Simulation summary

Bi3SbO7 (P-1, no. 2) by r²SCAN -> highest phonon frequency 743 cm-1
Ba4Mg6F19 (I23, no. 197) by r²SCAN (remark: has imaginary modes; may be too low, without LO-TO splitting) -> highest phonon frequency 503 cm-1
Lu2MgSe4 (Fd-3m) by r2SCAN+rVV10 -> highest phonon frequency 295 cm-1, highest longitudinal phonon frequency at gamma 295 cm-1, mean phonon frequency 145 cm-1, Debye temperature of the mean phonon frequency 278 K, widest phonon gap 38 cm-1, zero point energy 26.9 meV/atom
ZnP2S6 (C2/c, no. 15) by r²SCAN -> highest phonon frequency 669 cm-1, highest longitudinal phonon frequency at gamma 667 cm-1, mean phonon frequency 266 cm-1, Debye temperature of the mean phonon frequency 511 K, widest phonon gap 43 cm-1, zero point energy 49.5 meV/atom